1. In₅S₇(110) surface (space group C2/m), 7.2 Å thick layer: r2SCAN+SOC (remark: doubtful: it includes the strain energy of another functional's geometry) surface energy 0.45 J/m2
2. Ti₃PdAl₂(100) surface (space group Cmmm), 9.5 Å thick layer: LDA (remark: doubtful: it includes the strain energy of another functional's geometry) surface energy 2.13 J/m2
3. La₆SiGe₂Se₃ (space group C2/m): HISS calculated gap between filled and empty levels 0.000 eV
4. VPt₃Te₈ (space group P3̄m1), neutral missing Te atom (site 1 of 4), 36 atoms per supercell: rVV10 density of states within about 0.4 eV of the Fermi level 0.491 states/eV per atom, spin polarisation near the Fermi level 35.93 %, net spin moment of the cell 5.983 μB, largest spin moment on one atom 2.009 μB
5. AgCdGaTe₃ (space group Cm): HISS+SOC calculated smallest direct gap 0.834 eV, hole mass (harmonic mean over directions) 0.177 m_e
6. Mg₂MoInO₆ (space group R3), substitutional Be impurity at the Mg site (site 1 of 2), sublattice concentration 1/8: HSE06 calculated widest gap near the Fermi level 1.887 eV, calculated gap between filled and empty levels 1.363 eV, net spin moment of the cell 4 μB, largest spin moment on one atom 0.850 μB
7. NiCu (space group Pnma): PBEsol volume 10.8 Å³/atom
8. Nb₃Mo₅ (space group Im3̄m), neutral antisite Mo on the Nb sublattice, 32 atoms per supercell: PBEsol density of states within about 0.4 eV of the Fermi level 0.548 states/eV per atom
9. Nb₂MoCo (space group Fm3̄m): rev-vdW-DF2 magnetic moment 0.27 μB/atom
10. Ni₃Zn₂B (space group C2/m), substitutional Ga impurity at the B site, sublattice concentration 1/6: HISS density of states within about 0.4 eV of the Fermi level 0.267 states/eV per atom
11. W₂MoS₄Se₂ (space group P6̄m2): GFN1-xTB (tight binding) (remark: doubtful: it relaxed to a cell whose proportions differ from the given one's by over 8%) calculated widest gap near the Fermi level 1.495 eV, calculated gap between filled and empty levels 1.495 eV
12. HfTaGe(001) surface (space group P4/nmm), 22.2 Å thick layer: r2SCAN+SOC work function 2.93 eV
13. KCu₂BiCl₆ (space group R3̄), neutral missing Bi atom, 40 atoms per supercell: HSE06 calculated widest gap near the Fermi level 2.225 eV, calculated gap between filled and empty levels 0.288 eV, net spin moment of the cell 3 μB, largest spin moment on one atom 0.365 μB
14. Ga₂S₂Te (space group R3̄m): rVV10 calculated band gap 0.00 eV
15. CdZn2STe2 (space group P3m1), (11-20) surface, 4.2 Å film: SevenNet-0 (machine-learned potential) surface energy 0.16 J/m2
16. Ta4GaAlC2 (space group P-6m2): PET-OMAD-S (machine-learned potential) elastic constant C44 136.8 GPa, Poisson's ratio (Hill average) 0.250, longitudinal speed of sound in a polycrystal 5.215 km/s, transverse speed of sound in a polycrystal 3.011 km/s, elastic Debye temperature 412.1 K